{"formula": "LaCl3", "sg": "P-3", "case": "Br substituting for Cl, 1 in 18", "xc": "GGA-PBE", "substitution energy E_sub [eV]": 0.48}
{"formula": "orthorhombic ordered Ge0.125Si0.875", "sg": "Amm2", "case": "As on the Ge site (As_Ge), 1/4 substitution", "xc": "GGA-PBEsol", "remark": "doubtful", "substitution energy E_sub [eV]": 0.24}
{"formula": "211 MAX phase AlNb2C", "case": "Si on the Al site (Si_Al), 1/8 substitution", "xc": "PET-OMat-S (machine-learned potential)", "substitution energy E_sub [eV]": -0.09}
{"formula": "CaPd2Ge2", "sg": "I4/mmm", "case": "Sr substituting for Ca, 1 in 5", "xc": "GGA-PBEsol", "substitution energy E_sub [eV]": 0.06}
{"formula": "cubic PtAsCu6", "sg": "Fm-3m", "case": "Cd on the Pt site (Cd_Pt), 1/4 substitution", "xc": "r2SCAN meta-GGA", "remark": "doubtful", "substitution energy E_sub [eV]": 1.36}
{"formula": "rhombohedral PdBeF6", "sg": "R-3", "case": "Cu on the Pd site (Cu_Pd), 1/4 substitution", "xc": "GGA-PBE", "substitution energy E_sub [eV]": 1.19}
{"formula": "Co2Ni3Si10", "sg": "C2/m", "case": "Pt substituting for Ni (site 2 of 2), 1 in 6", "xc": "DFT-LDA", "remark": "doubtful: it includes the strain energy of another functional's geometry", "substitution energy E_sub [eV]": 0.17}
{"formula": "tetragonal TiSnPb2O6", "sg": "P4mm", "case": "Sc on the Sn site (Sc_Sn), 1/4 substitution", "xc": "GGA-PBEsol", "substitution energy E_sub [eV]": -3.53}